Simulation summary

crystal & symmetry & system & method & surface energy per unit area [J m-2] \\
\hline
Zr2CuGa3 & Cm & (11-2) surface & DFT (r2SCAN) & 1.6 \\